Calculated properties

| Compound | Space group | System | Theory | Volume [A^3/atom] |
|---|---|---|---|---|
| trigonal OSn2 | P-3m1 | - | PBE | 20 |
| PbSc2B2O7 | R32 | -1% uniaxial strain along [0001] | PET-OMAD-S (machine-learned potential) | 17 |